Calculated properties

| formula | symmetry | system | functional | remark | result |
|---|---|---|---|---|---|
| NbP2 | C2/m | -0.5% biaxial strain in the (001) plane | PBEsol+DMFT | - | highest long-lived on-site d-electron moment in the paramagnetic (PM) phase 0.000 μ_B; maximum instantaneous local moment of a d shell 1.695 μ_B; QP mass enhancement 1.045 |
| cubic Nb3Pd | Pm-3n | - | PBEsol+DMFT | - | highest long-lived on-site d-electron moment in the paramagnetic (PM) phase 0.153 μ_B; maximum instantaneous local moment of a d shell 1.755 μ_B; QP mass enhancement 1.152 |
| cubic LiTiRhPb | F-43m | - | PBEsol+DMFT | - | highest long-lived on-site d-electron moment in the paramagnetic (PM) phase 0.033 μ_B; maximum instantaneous local moment of a d shell 1.641 μ_B |
| Ruddlesden-Popper Ba2RuO4 | - | - | PBEsol+DMFT | - | highest long-lived on-site d-electron moment in the paramagnetic (PM) phase 0.970 μ_B; maximum instantaneous local moment of a d shell 1.767 μ_B; QP mass enhancement 2.073 |
| tetragonal VAg | P4/nmm | - | PBEsol+DMFT | - | highest long-lived on-site d-electron moment in the paramagnetic (PM) phase 0.435 μ_B; maximum instantaneous local moment of a d shell 2.013 μ_B; QP mass enhancement 1.414 |
| tetragonal Ta2Pd | P4/nmm | - | PBEsol+DMFT | - | highest long-lived on-site d-electron moment in the paramagnetic (PM) phase 0.008 μ_B; maximum instantaneous local moment of a d shell 0.805 μ_B; QP mass enhancement 1.005 |
| trigonal PdNiAgIn2 | P3m1 | - | PBEsol+DMFT | - | highest long-lived on-site d-electron moment in the paramagnetic (PM) phase 0.060 μ_B; maximum instantaneous local moment of a d shell 0.943 μ_B; QP mass enhancement 1.138 |
| tetragonal Nb2AlSb3 | P-4m2 | - | PBEsol+DMFT | - | highest long-lived on-site d-electron moment in the paramagnetic (PM) phase 0.078 μ_B; maximum instantaneous local moment of a d shell 1.731 μ_B; QP mass enhancement 1.083 |
| rhombohedral NbIr3 | R-3m | - | PBEsol+DMFT | - | highest long-lived on-site d-electron moment in the paramagnetic (PM) phase 0.049 μ_B; maximum instantaneous local moment of a d shell 1.690 μ_B; QP mass enhancement 1.011 |
| tetragonal Ta2Co | I4/mcm | -3% biaxial strain in the (001) plane | PBEsol+DMFT | - | highest long-lived on-site d-electron moment in the paramagnetic (PM) phase 0.027 μ_B; maximum instantaneous local moment of a d shell 1.420 μ_B; QP mass enhancement 1.064 |
| L12 Fe3Pt | - | - | PBEsol+DMFT | - | highest long-lived on-site d-electron moment in the paramagnetic (PM) phase 2.281 μ_B; maximum instantaneous local moment of a d shell 2.646 μ_B |
| hexagonal TiW3CN3 | P-6m2 | - | PBEsol+DMFT | - | highest long-lived on-site d-electron moment in the paramagnetic (PM) phase 0.000 μ_B; maximum instantaneous local moment of a d shell 1.429 μ_B; QP mass enhancement 1.017 |
| tetragonal NiAgIn4 | P4/mmm | - | PBEsol+DMFT | - | highest long-lived on-site d-electron moment in the paramagnetic (PM) phase 0.046 μ_B; maximum instantaneous local moment of a d shell 0.954 μ_B; QP mass enhancement 1.083 |
| InGa3TiSb5 | R3m | on the lattice of InGa3AlSb5 | PBEsol+DMFT | - | highest long-lived on-site d-electron moment in the paramagnetic (PM) phase 0.902 μ_B; maximum instantaneous local moment of a d shell 1.741 μ_B; QP mass enhancement 1.705 |
| trigonal Sn3NbGa2N2 | P3m1 | - | PBEsol+DMFT | - | highest long-lived on-site d-electron moment in the paramagnetic (PM) phase 0.059 μ_B; maximum instantaneous local moment of a d shell 1.627 μ_B; QP mass enhancement 1.036 |
| tetragonal HfTi2InC | P4/mmm | - | PBEsol+DMFT | - | highest long-lived on-site d-electron moment in the paramagnetic (PM) phase 0.239 μ_B; maximum instantaneous local moment of a d shell 1.610 μ_B; QP mass enhancement 1.255 |
| BeMn3Se4 | R3m | - | PBEsol+DMFT | not the ground state | highest long-lived on-site d-electron moment in the paramagnetic (PM) phase 4.808 μ_B; maximum instantaneous local moment of a d shell 4.828 μ_B |
| hexagonal MoCo5 | P-62m | - | PBEsol+DMFT | - | highest long-lived on-site d-electron moment in the paramagnetic (PM) phase 0.429 μ_B; maximum instantaneous local moment of a d shell 1.777 μ_B; QP mass enhancement 1.730 |
| monoclinic TaNbW2B2 | Pm | - | PBEsol+DMFT | - | highest long-lived on-site d-electron moment in the paramagnetic (PM) phase 0.069 μ_B; maximum instantaneous local moment of a d shell 1.672 μ_B; QP mass enhancement 1.018 |
| Mg3Mn2HgSe6 | P3m1 | on the lattice of Mg3Mn2HgS6 | PBEsol+DMFT | - | highest long-lived on-site d-electron moment in the paramagnetic (PM) phase 4.769 μ_B; maximum instantaneous local moment of a d shell 4.793 μ_B |
| tetragonal TaTiSi2P2 | P4mm | - | PBEsol+DMFT | - | highest long-lived on-site d-electron moment in the paramagnetic (PM) phase 0.053 μ_B; maximum instantaneous local moment of a d shell 1.604 μ_B; QP mass enhancement 1.040 |
| TiAg3 | P63/mmc | -2% biaxial strain in the (0001) plane | PBEsol+DMFT | - | highest long-lived on-site d-electron moment in the paramagnetic (PM) phase 0.853 μ_B; maximum instantaneous local moment of a d shell 1.843 μ_B; QP mass enhancement 1.666 |
| tetragonal cupric oxide (CuO) | P4_2/mmc | +1.2% uniaxial strain along [001] | PBEsol+DMFT | - | highest long-lived on-site d-electron moment in the paramagnetic (PM) phase 0.832 μ_B; maximum instantaneous local moment of a d shell 0.937 μ_B |
| orthorhombic Mn5Ga | Cmmm | - | PBEsol+DMFT | - | highest long-lived on-site d-electron moment in the paramagnetic (PM) phase 2.772 μ_B; maximum instantaneous local moment of a d shell 3.120 μ_B |
| Ta2Ti3N5 | P-6m2 | - | PBEsol+DMFT | - | highest long-lived on-site d-electron moment in the paramagnetic (PM) phase 0.239 μ_B; maximum instantaneous local moment of a d shell 1.446 μ_B; QP mass enhancement 1.259 |
| L12 Ni3Fe | - | -3% uniaxial strain along [110], other dimensions held | PBEsol+DMFT | - | highest long-lived on-site d-electron moment in the paramagnetic (PM) phase 2.499 μ_B; maximum instantaneous local moment of a d shell 2.727 μ_B |
| tetragonal TiPd | P4/mmm | - | PBEsol+DMFT | - | highest long-lived on-site d-electron moment in the paramagnetic (PM) phase 0.328 μ_B; maximum instantaneous local moment of a d shell 1.675 μ_B; QP mass enhancement 1.282 |
| cubic ScCo4Au | F-43m | - | PBEsol+DMFT | - | highest long-lived on-site d-electron moment in the paramagnetic (PM) phase 0.814 μ_B; maximum instantaneous local moment of a d shell 1.588 μ_B; QP mass enhancement 2.446 |
| Fe2NiGa inverse Heusler alloy | - | on the lattice of Fe2NiSi | PBEsol+DMFT | - | highest long-lived on-site d-electron moment in the paramagnetic (PM) phase 2.336 μ_B; maximum instantaneous local moment of a d shell 2.615 μ_B |
| NbSi | P213 | - | PBEsol+DMFT | - | highest long-lived on-site d-electron moment in the paramagnetic (PM) phase 0.083 μ_B; maximum instantaneous local moment of a d shell 1.723 μ_B; QP mass enhancement 1.075 |
| rhombohedral Ba3NiO4 | R-3c | - | PBEsol+DMFT | - | highest long-lived on-site d-electron moment in the paramagnetic (PM) phase 1.883 μ_B; maximum instantaneous local moment of a d shell 1.926 μ_B |
| Co3NiCu2In2 | Fmmm | - | PBEsol+DMFT | - | highest long-lived on-site d-electron moment in the paramagnetic (PM) phase 1.215 μ_B; maximum instantaneous local moment of a d shell 1.684 μ_B; QP mass enhancement 4.003 |